First-principles data

Calculations on Li7TaO6 (space group R3, No. 146) (+3% shear strain between [11-20] and [1-100]) with PBEsol yield a direction-averaged hole mass m_h (harmonic mean) of 1.152 m_0, a strain energy of 1.294 meV/atom and a shear stress of 1.516 GPa.

With LDA, we obtain for PbCdS2 (space group P3m1, No. 156) (at 2 GPa) (remark: doubtful) a direction-averaged hole mass m_h (harmonic mean) of 0.733 m_0.